r2SCAN+D3(BJ) predicts that Bi₄Sb₂S₃ (space group P3̄m1) ((0001)-plane biaxial strain: +0.75%) (remark: without LO-TO splitting) has a highest-frequency Γ mode without LO–TO splitting of 220 cm⁻¹.
HSE12s gives MgPtPd₂ (space group P4/mmm) ((001)-plane biaxial strain: -1%) (remark: without LO-TO splitting) a highest-frequency Γ mode without LO–TO splitting of 253 cm⁻¹.
PBEsol gives Al4AsS3 (space group I4/mmm) (+3.6% uniaxial strain along [001]) (remark: without LO-TO splitting) a highest-frequency Γ mode without LO–TO splitting of 309 cm⁻¹.
SevenNet-0 (machine-learned potential) predicts that WIn₂SbO₈ (space group Cmmm) (remark: without LO-TO splitting) has a highest-frequency Γ mode without LO–TO splitting of 815 cm⁻¹.
r2SCAN predicts that BiCuSeO (space group P4/nmm) (P = 12 GPa) (remark: without LO-TO splitting) has a highest-frequency Γ mode without LO–TO splitting of 470 cm⁻¹.
r2SCAN gives W₂MoGeC₄ (space group P3m1) ((112̄0)-plane biaxial strain: -1%) (remark: without LO-TO splitting) a highest-frequency Γ mode without LO–TO splitting of 736 cm⁻¹.
PET-OMat-S (machine-learned potential) gives CdGa₂Te₂Se₂ (space group C2) (remark: without LO-TO splitting) a highest-frequency Γ mode without LO–TO splitting of 224 cm⁻¹.
PBEsol predicts that NiCu (space group Pm3̄m) (remark: without LO-TO splitting) has a highest-frequency Γ mode without LO–TO splitting of 274 cm⁻¹.